* amorphous In-Ga oxide (In:Ga = 1:2), O atom (neighbours Ga at 1.84 Å (which has 4 O), Ga at 1.93 Å (5 O), Ga at 1.96 Å (3 O); 3.06 Å from the defect) at an O vacancy with one H 3.7 Å away (charge 0; as H on metal; the missing O was bonded to 3 Ga; the metals nearest to the vacant site are Ga at 1.8 Å, Ga at 1.9 Å, In at 2.7 Å, Ga at 2.9 Å and Ga at 3.8 Å): HSE06 on r2SCAN geometries (remark: not checked against measurements; a learned potential made the glass; this form is never the stable one in HSE06) one-third of the trace of the ¹⁷O hyperfine tensor -68.9 MHz, ¹⁷O hyperfine principal value (smallest in magnitude) -59.9 MHz, ¹⁷O hyperfine tensor eigenvalue of second-largest magnitude -60.0 MHz, principal ¹⁷O hyperfine coupling constant of largest magnitude -86.7 MHz
* low-density non-crystalline InGaZnO4 (mass density 4.75 g/cm³), O atom (neighbours Zn at 1.89 Å (which has 4 O), Zn at 1.99 Å (4 O), Zn at 2.01 Å (4 O), In at 2.21 Å (5 O); 3.47 Å from the defect) at an O vacancy holding one H (charge 0; as H on metal; the missing O was bonded to 3 In; nearest metals In at 1.8 Å, In at 2.0 Å, In at 2.2 Å, Zn at 3.1 Å and Zn at 3.3 Å): HSE06 on r2SCAN geometries (remark: not checked against measurements; a learned potential made the glass; it may ionize in a larger cell; this form is never the stable one in HSE06) one-third of the trace of the ¹⁷O hyperfine tensor -36.3 MHz, ¹⁷O hyperfine principal value (smallest in magnitude) -29.7 MHz, ¹⁷O hyperfine tensor eigenvalue of second-largest magnitude -29.7 MHz, principal ¹⁷O hyperfine coupling constant of largest magnitude -49.3 MHz
* amorphous In-Ga-Zn-O (In:Ga:Zn = 1:4:1), O atom (neighbours Ga at 1.99 Å (which has 4 O), Zn at 2.09 Å (4 O), In at 2.17 Å (5 O), Ga at 2.24 Å (6 O), In at 2.58 Å (5 O); 2.97 Å from the defect) at an O vacancy holding one H (charge 0; as H on metal; the missing O was bonded to 1 In, 1 Ga and 1 Zn; nearest metals In at 1.9 Å, Ga at 1.9 Å, Zn at 2.3 Å, Ga at 3.5 Å and Ga at 3.7 Å): r2SCAN (remark: not checked against measurements; a learned potential made the glass; it may ionize in a larger cell; this form is never the stable one in HSE06) one-third of the trace of the ¹⁷O hyperfine tensor -135 MHz, ¹⁷O hyperfine principal value (smallest in magnitude) -124 MHz, ¹⁷O hyperfine tensor eigenvalue of second-largest magnitude -126 MHz, principal ¹⁷O hyperfine coupling constant of largest magnitude -156 MHz
* amorphous In-Ga-Zn-O (In:Ga:Zn = 4:2:3), O atom (neighbours Ga at 1.85 Å (which has 4 O), In at 2.14 Å (6 O), In at 2.26 Å (6 O); 2.76 Å from the defect) at an O vacancy with one H 2.8 Å away (charge 0; as H on metal; the missing O was bonded to 2 In and 1 Ga; the metals nearest to the vacant site are Ga at 1.8 Å, Ga at 2.3 Å, In at 2.4 Å, Zn at 2.5 Å and In at 2.9 Å): LAK on r2SCAN geometries (remark: not checked against measurements; a learned potential made the glass; it may ionize in a larger cell; this form is never the stable one in HSE06) one-third of the trace of the ¹⁷O hyperfine tensor -40.7 MHz, ¹⁷O hyperfine principal value (smallest in magnitude) -33.8 MHz, ¹⁷O hyperfine tensor eigenvalue of second-largest magnitude -34.1 MHz, principal ¹⁷O hyperfine coupling constant of largest magnitude -54.3 MHz